DFT results

Calculations on YZrO2N in #33 with r2SCAN yield a density of 5.75 g/cm³ and a cohesive energy of 7.13 eV/atom.
Calculations on YCuW2O8 in #2 with r2SCAN yield a formation energy of -2.46 eV per atom.
With r2SCAN, we obtain for TaNi2B2 in #139 a formation energy of -0.55 eV per atom.
With PBEsol+DMFT at 300 K, paramagnetic, we obtain for Na6PdI6Br2 in Fm-3m (double counting: following, kelvin: 300) a paramagnet's largest lasting local moment along one axis by DMFT of 1.1 μB and a largest instantaneous local moment along one axis by DMFT of 1.28 μB.
Calculations on Ho2LuAlS6 in #146 with r²SCAN+rVV10 (remark: 4f moments left out) yield a magnetic moment of 0.00 μB per atom.
With r2SCAN, we obtain for Li5EuPb2 in #123 a formation energy of -0.45 eV per atom.
Calculations on Cu3MoO6 in #1 (compare: mixture) with PBEsol against the same mixture yield an energy in PBEsol above the mixture of its competing phases of 95 meV per atom.
Calculations on SiCH6Br2 in #8 with r²SCAN+D4 yield a formation energy of -0.21 eV per atom.